DFT results

- CaAgP (space group P-62m, #189): r2SCAN average phonon frequency of the Ca atoms 187 1/cm, average phonon frequency of the Ag atoms 83 1/cm, average phonon frequency of the P atoms 228 1/cm
- BaMg3Sn2 (space group C2/m, #12): r2SCAN average phonon frequency of the Ba atoms 70 1/cm, average phonon frequency of the Mg atoms 191 1/cm, average phonon frequency of the Sn atoms 96 1/cm
- Li3AlBi2 (space group Ibam, #72): r2SCAN average phonon frequency of the Li atoms 223 1/cm, average phonon frequency of the Al atoms 233 1/cm, average phonon frequency of the Bi atoms 67 1/cm
- Cu2CdSnTe3Se (space group Cm, #8): r2SCAN+rVV10 average phonon frequency of the Cu atoms 121 1/cm, average phonon frequency of the Cd atoms 96 1/cm, average phonon frequency of the Sn atoms 130 1/cm, average phonon frequency of the Te atoms 114 1/cm, average phonon frequency of the Se atoms 148 1/cm
- Zn2TeS (space group Cm, #8): r2SCAN average phonon frequency of the Zn atoms 142 1/cm, average phonon frequency of the Te atoms 122 1/cm, average phonon frequency of the S atoms 254 1/cm
- NaEr(PO4)F (space group C2/m): r2SCAN average phonon frequency of the Na atoms 155 1/cm, average phonon frequency of the Er atoms 145 1/cm, average phonon frequency of the P atoms 660 1/cm, average phonon frequency of the O atoms 504 1/cm, average phonon frequency of the F atoms 291 1/cm
- WMo3 (space group Fm-3m, #225): r2SCAN average phonon frequency of the W atoms 147 1/cm, average phonon frequency of the Mo atoms 204 1/cm
- NdEr3S6 (space group P2_1/m, #11): r2SCAN average phonon frequency of the Nd atoms 111 1/cm, average phonon frequency of the Er atoms 106 1/cm, average phonon frequency of the S atoms 238 1/cm
- FeB-type TiSi (space group Pnma): r2SCAN average phonon frequency of the Ti atoms 250 1/cm, average phonon frequency of the Si atoms 344 1/cm
- Fr2Ti2O5 (space group C2/m, #12): r2SCAN+U average phonon frequency of the Fr atoms 56 1/cm, average phonon frequency of the Ti atoms 351 1/cm, average phonon frequency of the O atoms 395 1/cm
- Cu2Mg11O13 (space group C2/m): r2SCAN average phonon frequency of the Cu atoms 204 1/cm, average phonon frequency of the Mg atoms 346 1/cm, average phonon frequency of the O atoms 437 1/cm
- LiNdSn (space group P6_3mc, #186): r2SCAN average phonon frequency of the Li atoms 321 1/cm, average phonon frequency of the Nd atoms 91 1/cm, average phonon frequency of the Sn atoms 102 1/cm
- B2 YMg (space group Pm-3m): r2SCAN average phonon frequency of the Y atoms 104 1/cm, average phonon frequency of the Mg atoms 196 1/cm
- chalcopyrite CuBSe2 (space group I-42d): r2SCAN average phonon frequency of the Cu atoms 136 1/cm, average phonon frequency of the B atoms 523 1/cm, average phonon frequency of the Se atoms 189 1/cm
- CrMo2Se4S2 (space group Pc, #7): r2SCAN+rVV10 average phonon frequency of the Cr atoms 244 1/cm, average phonon frequency of the Mo atoms 237 1/cm, average phonon frequency of the Se atoms 193 1/cm, average phonon frequency of the S atoms 256 1/cm
- NaBa3BiO6 (space group R-3c): r2SCAN average phonon frequency of the Na atoms 194 1/cm, average phonon frequency of the Ba atoms 105 1/cm, average phonon frequency of the Bi atoms 158 1/cm, average phonon frequency of the O atoms 329 1/cm